Relaxed structures from a DFT study of Si on Ga's site near the interface of amorphous Al2O3 on amorphous InGaZnO4

They can include metastable forms and reference structures, such as a clean host or a free molecule. Learned potentials proposed many of the starting structures, and made any amorphous part.

A periodic cell (Al52Ga19In20O158SiZn20, charge +3), relaxed in HSE06:
270
Lattice="11 0 0 0 11 0 0 0 25.6374" pbc="T T T"
O 7.559 9.245 0.102
O 0.242 9.84 0.239
In 2.68 4.021 0.498
Zn 3.411 0.616 0.645
O 5.779 7.184 0.669
Zn 6.361 10.523 0.769
In 3.674 7.542 1.046
In 9.356 8.918 1.049
Ga 5.768 5.285 1.052
O 1.48 7.68 1.096
O 5.712 3.124 1.212
O 8.83 3.769 1.325
O 9.087 5.185 1.336
O 3.901 5.424 1.285
In 0.121 6.089 1.275
O 3.335 9.852 1.548
O 2.816 2.205 1.718
O 0.207 0.804 1.801
Zn 1.465 9.614 1.817
Zn 0.713 2.557 2.128
O 1.048 4.415 2.156
O 5.644 0.14 2.392
Ga 5.991 1.95 2.511
O 9.758 7.383 2.512
O 8.849 10.221 2.622
O 6.437 5.537 2.859
O 4.352 7.694 3.065
Zn 8.462 5.81 3.167
Ga 10.333 0.074 3.251
O 7.572 1.667 3.34
O 0.502 9.602 3.528
In 4.273 9.818 3.515
Ga 3.038 1.964 3.566
O 1.175 6.617 3.63
O 4.803 2.518 3.879
Zn 8.917 2.758 3.882
Ga 10.844 7.858 3.95
Zn 5.146 4.561 3.979
Ga 1.463 4.795 3.978
O 2.958 0.296 4.23
O 1.548 2.867 4.174
O 9.431 4.457 4.343
Zn 2.992 7.008 4.263
In 6.071 7.275 4.318
In 7.481 10.74 4.251
O 6.044 9.318 4.503
O 10.177 1.322 4.59
O 3.318 5.023 4.55
O 7.972 6.816 5.003
O 3.023 8.726 5.138
Zn 1.655 10.073 5.083
O 6.409 4.015 5.411
Ga 5.682 2.351 5.646
Zn 0.213 2.871 5.713
O 10.702 8.001 5.721
O 8.846 10.053 5.69
O 6.69 0.89 5.908
O 0.959 4.867 5.86
In 8.333 4.947 6.04
O 5.083 6.729 6.125
In 2.842 4.112 6.493
O 4.101 2.339 6.579
In 8.794 8.19 6.699
In 9.865 0.484 6.77
Zn 0.363 6.487 6.766
O 0.929 10.696 6.767
In 3.976 8.275 6.94
Zn 2.757 0.897 7.116
O 9.742 2.609 7.058
O 1.534 2.556 7.199
O 4.248 10.376 7.289
O 9.475 6.215 7.393
Zn 5.703 5.476 7.527
O 1.834 7.622 7.61
In 6.477 10.794 7.688
O 7.419 4.457 7.84
O 7.071 8.755 7.791
Ga 0.902 9.228 7.927
O 4.077 4.494 8.064
O 8.467 0.418 8.361
O 10.19 8.879 8.489
O 6.074 1.88 8.591
In 8.083 2.57 8.552
Ga 4.417 2.704 8.611
In 0.263 3.044 8.829
O 4.259 8.3 9.03
O 3.361 1.149 9.085
Zn 8.575 5.538 9.067
Ga 3.938 10.192 9.18
O 2.03 9.741 9.346
O 10.98 1.044 9.374
O 5.973 6.122 9.388
Zn 2.304 7.556 9.588
O 9.47 3.83 9.652
In 6.351 8.173 9.683
O 5.735 10.386 9.8
O 1.664 3.954 10.023
Zn 1.685 0.514 10.057
Ga 10.016 7.958 10.119
O 8.355 7.101 10.239
In 9.414 0.219 10.42
O 4.516 3.426 10.422
Ga 4.734 5.288 10.439
O 0.51 6.963 10.419
Zn 6.078 1.264 10.543
O 7.974 1.726 10.633
O 3.239 6.404 10.796
Ga 2.84 3.068 11.209
O 9.742 9.389 11.303
O 2.136 1.45 11.638
In 1.174 5.37 11.645
In 9.147 3.043 11.729
O 3.409 9.349 11.83
Zn 7.53 6.382 11.997
Ga 4.234 7.517 12.008
O 5.917 8.474 11.986
O 5.429 5.934 12.104
O 5.231 1.214 12.245
O 10.97 3.672 12.306
O 10.072 1.033 12.431
Zn 4.989 10.332 12.424
O 8.108 4.647 12.466
O 2.779 4.25 12.586
Ga 0.856 1.289 12.921
Ga 9.786 8.986 13.125
O 8.305 7.806 13.279
Ga 2.264 9.116 13.278
O 0.517 8.311 13.427
Zn 4.322 4.892 13.466
O 3.221 7.369 13.513
Ga 5.947 2.036 13.677
O 7.812 2.213 13.749
O 0.494 5.653 13.654
Ga 6.681 8.471 13.804
O 1.501 10.783 13.785
O 5.861 3.833 14.036
Al 0.019 4.018 14.101
Al 7.711 4.102 14.091
O 6.237 10.216 14.09
O 0.692 2.359 14.376
O 9.491 10.043 14.604
Al 0.605 7.027 14.659
In 9.305 1.147 14.8
O 9.382 3.832 14.879
O 7.434 5.605 15.092
O 3.066 9.276 15.077
O 5.702 7.63 15.238
Al 3.59 7.544 15.317
O 5.303 1.482 15.364
O 4.078 5.724 15.363
Al 1.891 10.508 15.511
O 10.189 7.323 15.654
Al 6.167 10.97 15.68
O 3.014 3.415 15.79
Al 5.777 5.741 15.831
O 1.935 6.798 15.751
O 0.635 4.273 15.986
Al 8.626 6.563 16.035
Al 1.352 2.528 16.074
Al 2.396 5.065 16.07
Al 9.799 9.065 16.11
O 7.797 0.399 16.233
O 2.203 1.011 16.284
O 8.136 8.305 16.336
O 0.471 9.741 16.302
Al 4.564 2.801 16.369
O 10.48 1.925 16.577
Al 9.787 3.64 16.678
O 5.697 4.147 16.777
O 5.516 9.795 16.809
Al 6.471 8.251 16.922
O 8.954 5.238 17.216
O 8.056 2.909 17.275
O 3.919 7.71 17.285
O 6.623 6.414 17.384
Al 7.243 4.43 17.585
Al 7.849 1.243 17.776
Al 4.174 9.351 17.849
O 2.732 10.221 17.753
O 4.259 1.976 17.89
O 2.374 5.244 17.857
O 1.519 2.609 18.044
Al 0.999 9.651 17.988
Al 2.614 1.086 18.113
Al 2.678 6.91 18.288
O 1.289 7.974 18.446
O 10.105 9.184 18.39
O 10.352 3.639 18.508
Al 10.844 1.826 18.569
O 6.447 0.598 18.676
O 6.679 8.522 18.716
O 0.817 0.229 18.792
O 9.257 0.903 18.772
Al 1.147 4.282 18.752
Al 7.179 6.831 19.135
Al 9.393 5.099 19.21
Al 10.645 7.585 19.18
O 7.451 4.808 19.313
O 0.166 5.799 19.338
O 8.94 6.903 19.27
Al 5.062 1.566 19.43
O 4.529 9.409 19.649
Al 9.442 10.36 19.582
Al 6.342 10.013 19.776
O 3.334 0.957 19.88
O 3.466 6.729 19.878
O 0.389 1.931 20.385
O 5.93 2.877 20.419
O 1.907 4.149 20.406
O 5.963 6.431 20.389
O 7.968 10.16 20.469
Al 0.933 0.225 20.659
Al 4.814 7.795 20.697
Al 6.186 4.677 20.779
O 2.073 9.809 20.843
O 5.554 0.414 20.933
O 0.057 7.792 20.895
Al 3.723 10.56 20.948
O 9.616 4.81 20.97
Al 2.956 5.457 21.006
O 10.405 10.397 21.01
Al 10.989 6.033 21.307
Al 1.171 2.954 21.517
O 6.137 8.824 21.464
Al 6.532 1.763 21.717
O 4.381 4.642 21.748
Al 1.662 8.217 21.725
O 1.715 6.284 21.931
O 3.577 8.183 21.987
Al 7.6 9.527 22.065
O 8.259 2.177 22.249
Al 8.946 3.88 22.309
O 7.236 4.699 22.269
O 0.954 0.46 22.483
O 2.599 2.502 22.52
O 0.011 3.591 22.653
Al 10.627 10.148 22.763
O 3.779 10.992 22.816
Al 4.106 3.318 22.905
O 9.063 8.971 22.877
O 10.328 6.16 23.019
O 7.07 0.021 23.072
O 5.578 2.288 23.136
Al 2.342 0.922 23.341
O 0.784 8.83 23.272
Al 4.184 8.054 23.603
Al 8.414 1.064 23.664
Al 6.684 5.634 23.675
O 5.38 6.801 23.693
Al 9.422 7.46 23.738
Al 5.325 10.963 23.713
Al 10.926 4.757 23.924
O 9.895 0.232 24.071
O 9.195 4.171 24.243
O 7.8 6.949 24.172
O 5.359 9.263 24.279
O 3.977 3.366 24.664
O 2.868 8.041 24.734
Al 6.513 7.976 24.933
O 1.881 0.862 25.019
O 6.383 4.537 25.009
Al 1.072 8.362 25.013
O 7.849 2.05 25.057
Al 5.713 2.774 25.077
O 1.023 4.997 25.218
O 5.253 0.845 25.277
O 10.328 7.558 25.269
Al 0.139 0.646 25.514
Si 9.064 3.088 25.466
O 10.471 2.328 25.559

A periodic cell (Al52Ga19In20O158SiZn20, charge +2, net moment 1 μB), relaxed in HSE06:
270
Lattice="11 0 0 0 11 0 0 0 25.6374" pbc="T T T"
Si 8.267 3.775 0.006
O 7.542 9.301 0.233
O 0.266 9.825 0.216
In 2.644 3.903 0.498
Zn 3.533 0.485 0.727
O 5.727 7.133 0.693
Zn 6.455 10.653 0.881
O 8.886 5.12 1.009
O 5.78 3.194 1.145
Ga 5.686 5.264 1.145
In 0.017 6.066 1.144
In 3.602 7.489 1.096
O 1.413 7.629 1.088
In 9.403 8.992 1.057
O 3.831 5.365 1.325
O 8.953 3.06 1.38
O 0.134 0.894 1.645
Zn 10.998 2.797 1.593
O 3.309 9.689 1.582
O 2.944 2.169 1.651
Zn 1.445 9.529 1.815
O 5.325 0.299 2.208
O 0.785 4.403 2.222
Ga 5.792 2.041 2.528
O 9.684 7.346 2.465
O 8.808 10.309 2.625
O 6.386 5.521 2.9
Zn 8.391 5.795 2.99
Ga 10.347 0.176 3.124
O 4.336 7.667 3.118
O 7.278 1.742 3.519
Ga 2.873 1.968 3.47
Zn 8.813 2.805 3.518
O 0.413 9.62 3.473
In 4.242 9.835 3.515
O 1.122 6.644 3.666
O 4.647 2.596 3.893
Ga 10.765 7.848 3.921
Ga 1.31 4.796 3.991
O 2.842 0.281 4.127
Zn 5.004 4.649 4.059
O 9.216 4.5 4.215
O 10.083 1.496 4.335
Zn 2.924 7.044 4.312
In 6.062 7.362 4.319
O 6.117 9.431 4.318
O 1.661 2.943 4.39
In 7.592 10.86 4.416
O 3.195 5.11 4.587
O 7.94 6.913 5.014
Zn 1.58 10.062 5.036
O 3.012 8.774 5.164
O 6.214 4.086 5.51
Ga 5.609 2.343 5.596
Zn 0.076 2.695 5.647
O 10.667 8.024 5.701
O 0.765 4.806 5.861
O 8.905 10.155 5.857
O 6.619 0.909 6.012
In 8.234 4.992 5.956
O 5.095 6.777 6.115
In 2.695 3.959 6.366
O 4.041 2.239 6.577
Zn 0.293 6.459 6.712
In 8.744 8.204 6.684
O 0.958 10.635 6.788
In 3.946 8.244 6.97
Zn 2.713 0.821 7.118
O 9.691 2.458 7.123
In 9.921 0.349 7.214
O 1.425 2.453 7.192
Zn 5.612 5.356 7.425
O 9.403 6.24 7.36
O 4.216 10.328 7.354
O 1.816 7.548 7.599
O 7.415 4.435 7.79
O 7.015 8.773 7.79
In 6.385 10.808 7.771
Ga 0.916 9.142 7.906
O 3.947 4.442 7.951
Ga 4.323 2.685 8.547
O 10.177 8.914 8.473
O 8.328 0.363 8.568
O 6.006 1.896 8.633
In 8.018 2.564 8.556
In 0.204 3.038 8.795
Zn 8.527 5.543 9.016
O 3.288 1.122 9.091
O 4.219 8.265 9.071
O 10.857 0.975 9.324
O 5.911 6.065 9.308
Ga 3.88 10.156 9.255
O 1.979 9.691 9.366
O 9.432 3.84 9.636
Zn 2.264 7.509 9.591
In 6.314 8.116 9.648
O 5.655 10.388 9.893
Zn 1.593 0.49 10.003
O 1.598 3.932 10.012
Ga 9.979 7.983 10.113
O 8.315 7.111 10.211
O 4.455 3.409 10.369
Ga 4.699 5.263 10.411
O 0.459 6.962 10.411
In 9.311 0.25 10.56
Zn 5.992 1.356 10.558
O 7.91 1.803 10.71
O 3.198 6.373 10.808
Ga 2.792 3.044 11.175
O 9.735 9.389 11.336
O 2.058 1.43 11.579
In 1.173 5.372 11.64
In 9.134 3.12 11.72
O 3.435 9.333 11.812
Zn 7.506 6.41 11.995
Ga 4.239 7.494 12
O 5.942 8.427 11.997
O 5.413 5.905 12.06
O 5.202 1.222 12.278
O 10.951 3.707 12.31
Zn 5.058 10.312 12.343
O 10.068 1.045 12.486
O 8.101 4.693 12.489
O 2.785 4.221 12.557
Ga 0.872 1.274 12.942
Ga 9.818 8.958 13.16
O 8.326 7.8 13.288
Ga 2.307 9.117 13.28
O 0.559 8.304 13.437
Zn 4.324 4.861 13.459
O 3.249 7.37 13.519
Ga 5.963 2.037 13.69
O 0.56 5.656 13.669
O 7.825 2.228 13.775
Ga 6.707 8.472 13.82
O 1.541 10.781 13.792
O 5.876 3.837 14.04
Al 0.059 4.028 14.108
Al 7.731 4.112 14.109
O 6.284 10.226 14.074
O 0.804 2.408 14.345
O 9.542 10.022 14.635
Al 0.655 7.028 14.682
In 9.309 1.124 14.8
O 9.421 3.847 14.876
O 7.461 5.619 15.093
O 3.12 9.281 15.072
O 5.732 7.641 15.245
O 4.123 5.728 15.349
Al 3.641 7.551 15.325
O 5.341 1.48 15.377
Al 1.948 10.51 15.519
O 10.231 7.316 15.669
Al 6.201 10.965 15.676
O 3.071 3.416 15.779
Al 5.816 5.751 15.847
O 1.986 6.804 15.772
O 0.688 4.274 16.008
Al 8.66 6.559 16.047
Al 1.404 2.53 16.061
Al 2.461 5.067 16.074
O 7.831 0.382 16.231
Al 9.856 9.058 16.162
O 2.26 1.016 16.28
O 8.178 8.302 16.345
O 0.541 9.731 16.308
Al 4.615 2.81 16.376
O 10.517 1.903 16.517
Al 9.815 3.611 16.675
O 5.743 4.156 16.781
O 5.559 9.793 16.809
Al 6.518 8.255 16.94
O 8.967 5.212 17.206
O 8.081 2.887 17.273
O 3.974 7.715 17.294
O 6.655 6.431 17.391
Al 7.281 4.413 17.61
Al 7.904 1.222 17.777
O 2.803 10.244 17.757
O 4.32 1.996 17.901
O 2.51 5.223 17.852
Al 4.229 9.351 17.867
O 1.563 2.602 18.036
Al 1.072 9.659 17.995
Al 2.683 1.103 18.115
Al 2.732 6.903 18.296
O 10.162 9.164 18.365
O 10.374 3.58 18.477
O 1.386 8.012 18.481
Al 10.899 1.815 18.596
O 6.498 0.592 18.664
Al 1.178 4.309 18.68
O 6.728 8.538 18.729
O 0.867 0.218 18.814
O 9.32 0.868 18.758
O 0.188 5.809 18.983
Al 9.482 5.117 19.145
Al 7.231 6.837 19.148
Al 10.719 7.535 19.146
O 7.489 4.836 19.322
O 8.983 6.914 19.265
Al 5.139 1.589 19.442
Al 9.511 10.329 19.586
O 4.585 9.416 19.669
Al 6.405 10.033 19.793
O 3.404 0.973 19.88
O 3.483 6.754 19.906
O 0.457 1.914 20.404
O 6 2.912 20.409
O 1.88 4.205 20.386
O 6.007 6.466 20.407
O 8.035 10.152 20.477
Al 0.978 0.213 20.691
Al 4.855 7.811 20.734
Al 6.236 4.706 20.793
O 5.655 0.454 20.924
O 9.796 4.776 20.857
O 0.121 7.701 20.87
O 2.133 9.815 20.863
Al 3.787 10.573 20.928
Al 2.949 5.484 21.023
O 10.462 10.366 21.032
Al 1.203 2.99 21.508
Al 10.973 6.024 21.525
O 6.178 8.874 21.514
Al 6.617 1.83 21.733
O 4.386 4.638 21.692
Al 1.696 8.214 21.729
O 1.721 6.28 22.017
O 3.61 8.147 22.021
Al 7.652 9.601 22.101
O 8.307 2.318 22.283
O 7.303 4.804 22.291
Al 9.11 4.151 22.388
O 0.994 0.457 22.526
O 2.621 2.511 22.57
O 0.055 3.64 22.651
O 3.882 10.97 22.745
Al 10.632 10.201 22.819
Al 4.134 3.371 22.903
O 9.908 6.046 22.928
O 9.097 9.049 22.949
O 7.141 0.093 23.114
O 5.603 2.369 23.099
Al 2.449 0.858 23.322
O 0.781 8.821 23.258
Al 4.178 7.898 23.64
Al 6.716 5.707 23.682
O 5.221 6.529 23.724
Al 9.368 7.459 23.724
Al 5.393 10.83 23.675
Al 8.441 1.304 23.752
O 9.927 0.408 24.144
O 7.704 7.095 24.189
O 9.277 3.952 24.349
O 5.379 9.139 24.254
Al 0.078 3.86 24.355
O 4.113 3.47 24.675
O 2.857 7.981 24.756
O 2.13 0.509 24.982
Al 5.71 2.575 25.021
Al 1.073 8.334 24.99
O 7.592 2.239 25.056
Al 6.529 8.052 25.099
O 5.279 0.764 25.195
O 6.838 4.629 25.163
O 1.066 5.014 25.217
O 10.293 7.569 25.239
O 0.442 2.466 25.315
Al 0.369 0.655 25.452

A periodic cell (Al52Ga19In20O158SiZn20, charge +1), relaxed in HSE06:
270
Lattice="11 0 0 0 11 0 0 0 25.6374" pbc="T T T"
O 7.585 9.387 0.211
Si 8.486 4.243 0.288
O 0.282 9.867 0.276
In 2.646 3.901 0.49
Zn 6.872 0.107 0.722
Zn 3.447 0.487 0.671
O 5.723 7.143 0.673
In 9.416 9.04 1.049
O 5.675 3.158 1.112
Ga 5.676 5.258 1.142
O 8.995 5.589 1.054
In 3.62 7.509 1.077
O 1.446 7.698 1.115
In 0.062 6.155 1.19
O 3.825 5.376 1.323
O 8.877 3.109 1.394
O 2.935 2.154 1.64
Zn 10.897 2.881 1.557
O 3.32 9.761 1.595
O 0.133 0.978 1.684
Zn 1.453 9.581 1.866
O 0.799 4.443 2.225
O 5.73 0.241 2.324
Ga 5.81 2.074 2.528
O 8.757 10.512 2.483
O 9.694 7.56 2.561
O 6.399 5.519 2.886
Zn 8.453 5.941 3.038
Ga 10.307 0.247 3.129
O 4.313 7.685 3.09
Zn 8.811 2.929 3.432
Ga 2.845 2.016 3.457
O 0.412 9.736 3.516
In 4.27 9.869 3.474
O 7.236 1.973 3.661
O 1.078 6.711 3.679
O 4.619 2.635 3.867
Zn 4.999 4.655 4.014
Ga 1.324 4.86 3.982
Ga 10.778 7.982 3.991
O 2.894 0.332 4.116
In 7.371 10.887 4.14
O 9.299 4.565 4.235
Zn 2.895 7.092 4.277
In 6.002 7.324 4.325
O 1.649 3.001 4.394
O 10.07 1.49 4.454
O 6.014 9.379 4.451
O 3.204 5.161 4.567
O 7.901 6.884 4.987
O 2.961 8.81 5.132
Zn 1.623 10.186 5.064
Ga 5.631 2.39 5.545
O 6.19 4.154 5.52
O 8.765 10.075 5.5
Zn 0.105 2.958 5.676
O 10.635 8.116 5.775
O 6.569 0.895 5.909
O 0.832 4.923 5.883
In 8.254 4.968 5.967
O 5.042 6.821 6.139
In 2.756 4.041 6.389
In 9.745 0.569 6.495
O 4.08 2.31 6.589
In 8.654 8.232 6.582
O 0.812 10.753 6.74
Zn 0.274 6.543 6.763
In 3.862 8.299 6.945
O 9.68 2.633 7.013
Zn 2.686 0.943 7.151
O 1.448 2.558 7.21
O 4.149 10.397 7.297
Zn 5.629 5.405 7.419
O 9.374 6.304 7.363
O 1.72 7.702 7.633
In 6.36 10.828 7.656
O 7.414 4.45 7.797
O 7.046 8.817 7.79
Ga 0.805 9.318 7.94
O 3.982 4.49 7.995
O 8.424 0.431 8.155
In 8.072 2.571 8.526
O 6.065 1.897 8.64
Ga 4.394 2.724 8.575
O 10.124 9.072 8.681
In 0.228 3.049 8.846
Zn 8.539 5.534 9.027
O 4.198 8.331 9.03
O 3.325 1.174 9.113
Ga 3.886 10.224 9.194
O 5.919 6.122 9.297
O 1.974 9.784 9.355
O 10.954 1.109 9.546
O 9.425 3.813 9.644
Zn 2.253 7.601 9.599
In 6.299 8.155 9.648
O 5.705 10.387 9.776
O 1.651 3.94 10.031
In 9.36 10.937 10.005
Zn 1.659 0.526 10.141
O 8.324 7.08 10.239
Ga 9.984 7.932 10.198
O 4.501 3.451 10.381
Ga 4.706 5.306 10.395
O 0.483 6.947 10.425
Zn 6.134 1.237 10.55
O 8.082 1.523 10.588
O 3.227 6.437 10.778
Ga 2.848 3.06 11.2
O 9.736 9.398 11.354
In 1.17 5.349 11.64
O 2.167 1.449 11.703
In 9.184 2.853 11.759
O 3.398 9.357 11.848
Zn 7.554 6.29 11.991
Ga 4.237 7.523 11.994
O 5.91 8.486 11.962
O 5.448 5.936 12.052
O 5.255 1.217 12.236
O 10.944 3.693 12.287
O 8.119 4.534 12.415
Zn 4.997 10.332 12.427
O 2.823 4.282 12.541
O 10.119 1.082 12.795
Ga 0.94 1.288 13.047
Ga 9.799 8.97 13.169
O 8.317 7.764 13.25
Ga 2.293 9.103 13.325
Zn 4.346 4.909 13.453
O 3.268 7.353 13.523
O 0.548 8.292 13.454
Ga 5.938 2.046 13.687
O 0.559 5.637 13.675
O 7.788 2.189 13.771
Ga 6.699 8.44 13.776
O 1.573 10.768 13.871
O 5.873 3.847 14.039
Al 0.067 4.005 14.08
Al 7.757 4.059 14.073
O 6.254 10.187 14.078
O 0.999 2.522 14.355
Al 0.651 7.004 14.691
O 9.506 9.947 14.68
In 9.309 1.074 14.798
O 9.443 3.793 14.861
O 7.492 5.576 15.06
O 3.142 9.245 15.101
O 5.75 7.599 15.227
Al 3.658 7.514 15.332
O 5.315 1.452 15.365
O 4.133 5.704 15.368
Al 1.983 10.473 15.593
O 10.234 7.264 15.689
Al 6.187 10.937 15.67
O 3.086 3.414 15.847
Al 5.84 5.683 15.818
O 1.992 6.782 15.773
Al 1.429 2.533 16.093
O 0.677 4.273 16.088
Al 2.456 5.053 16.107
Al 8.659 6.513 16.059
O 7.813 0.356 16.223
Al 9.858 9 16.182
O 2.278 1.008 16.308
O 0.545 9.684 16.329
Al 4.617 2.773 16.401
O 8.184 8.248 16.375
O 10.55 1.878 16.502
Al 9.847 3.588 16.669
O 5.766 4.102 16.774
O 5.558 9.754 16.802
Al 6.512 8.205 16.926
O 8.965 5.166 17.211
O 8.097 2.839 17.273
O 3.977 7.673 17.306
O 6.66 6.374 17.373
Al 7.294 4.358 17.616
O 2.793 10.2 17.733
Al 7.898 1.179 17.774
O 4.334 1.957 17.926
O 2.5 5.203 17.887
Al 4.228 9.313 17.86
Al 1.062 9.612 18.017
Al 2.681 1.076 18.133
O 1.564 2.576 18.065
Al 2.734 6.876 18.317
O 10.159 9.117 18.381
O 10.36 3.539 18.497
O 1.377 7.969 18.508
Al 10.896 1.782 18.592
O 6.499 0.542 18.666
O 9.323 0.818 18.74
Al 1.158 4.28 18.693
O 6.699 8.477 18.72
O 0.875 0.186 18.811
O 0.161 5.769 19.014
Al 7.21 6.779 19.145
Al 9.463 5.068 19.178
Al 10.702 7.491 19.174
O 7.485 4.778 19.332
O 8.962 6.87 19.286
Al 5.15 1.538 19.465
Al 9.497 10.289 19.587
O 4.561 9.366 19.66
Al 6.388 9.97 19.788
O 3.385 0.931 19.885
O 3.466 6.708 19.927
O 0.426 1.881 20.402
O 1.829 4.169 20.416
O 5.989 6.395 20.403
O 6.032 2.838 20.456
O 8.02 10.104 20.468
Al 0.972 0.182 20.68
Al 4.84 7.75 20.73
Al 6.224 4.646 20.834
O 5.623 0.387 20.912
O 9.759 4.743 20.904
O 0.104 7.661 20.9
O 2.119 9.768 20.855
Al 3.774 10.525 20.922
Al 2.923 5.432 21.035
O 10.456 10.333 21.023
Al 1.15 2.945 21.537
O 6.176 8.796 21.468
Al 10.947 5.99 21.564
O 4.369 4.564 21.657
Al 1.693 8.181 21.746
Al 6.605 1.73 21.793
O 1.705 6.239 22.042
O 3.61 8.091 22.034
Al 7.629 9.531 22.085
O 8.276 2.272 22.409
Al 9.074 4.099 22.443
O 7.286 4.767 22.358
O 0.978 0.458 22.493
O 2.596 2.498 22.582
O 10.989 3.585 22.694
O 3.845 10.919 22.731
Al 10.628 10.19 22.813
Al 4.126 3.341 22.917
O 9.092 9.023 22.933
O 9.895 6.018 22.984
O 7.07 0.011 23.052
O 5.58 2.318 23.124
Al 2.43 0.835 23.304
O 0.804 8.844 23.261
Al 4.189 7.779 23.645
O 5.137 6.34 23.711
Al 5.327 10.737 23.698
Al 8.377 1.173 23.83
Al 6.709 5.683 23.758
Al 9.352 7.453 23.755
O 9.93 0.359 24.159
O 7.661 7.122 24.193
O 5.386 9.036 24.209
Al 0.065 3.883 24.389
O 9.259 3.973 24.502
O 4.109 3.44 24.68
O 2.862 7.97 24.755
O 2.058 0.493 24.948
Al 5.666 2.418 25.045
Al 1.084 8.384 24.999
O 5.062 0.673 25.186
O 7.391 1.676 25.185
O 1.066 5.038 25.235
O 10.335 7.639 25.221
Al 6.577 8.134 25.178
O 0.453 2.488 25.331
O 6.961 4.681 25.322
Al 0.338 0.683 25.477
